Computed values

## HfZrNb2N4 in P-6m2, neutral N vacancy (next to 3 Nb and 3 Zr), 32-atom cell, from the pure elements
r²SCAN+D3(BJ)+SOC results
remark: doubtful: it includes the strain energy of another functional's geometry
defect formation energy: 3.42 eV

## Mo₃YLiO₈ in P3m1, no. 156, neutral molybdenum monovacancy, relative to the pure elements, supercell of 26 atoms
DFT-r2SCAN results
defect formation energy: 4.30 eV

## YScAsSe in R3m, neutral Se vacancy, 52-atom cell, from the pure elements
r²SCAN+SOC results
remark: doubtful: it includes the strain energy of another functional's geometry
defect formation energy: 4.80 eV

## RbAg3Te2 in P-3m1, neutral Te vacancy, 36-atom cell, from the pure elements
DFT-HSE06 results
defect formation energy: 2.28 eV

## ZnNi₄U in F4̄3m, no. 216, neutral uranium monovacancy, relative to the pure elements, supercell of 24 atoms
DFT-PBEsol results
defect formation energy: 2.44 eV

## Ga₆As₅Sb in Pm, no. 6, neutral arsenic monovacancy (site 2 of 5), relative to the pure elements, supercell of 48 atoms
DFT (LDA) results
remark: doubtful: it includes the strain energy of another functional's geometry
defect formation energy: 3.29 eV

## In₃RhCa₂ in P6₃/mmc, no. 194, neutral calcium monovacancy, relative to the pure elements, supercell of 36 atoms
DFT-HSE06 results
remark: doubtful: it includes the strain energy of another functional's geometry
defect formation energy: 2.23 eV

## AlTl₂NaF₆ in Fm3̄m, no. 225, neutral thallium-on-aluminum antisite, relative to the pure elements, supercell of 40 atoms
r²SCAN+D3(BJ)-ATM results
defect formation energy: 8.38 eV

## Nb4Ru5Ir in P-1, neutral Nb vacancy (12-fold site), 30-atom cell, from the pure elements
BEEF-vdW results
remark: doubtful: it includes the strain energy of another functional's geometry
defect formation energy: 2.72 eV

## BeCdZn2S4 in R3m, neutral Cu interstitial, 32-atom cell, from the pure elements
DFT-HSE06 results
remark: doubtful: it includes the strain energy of another functional's geometry
defect formation energy: 2.75 eV

## GaY₈P₃Se₄ in R3̄m, no. 166, neutral selenium-on-phosphorus antisite, relative to the pure elements, supercell of 32 atoms
r²SCAN+SOC results
remark: doubtful: it includes the strain energy of another functional's geometry
defect formation energy: -0.26 eV

## CoFe₁₅ in Pm3̄m, no. 221, neutral helium interstitial, in the iron-rich limit, using a cell of 32 atoms
DFT-PBEsol results
defect formation energy: 4.81 eV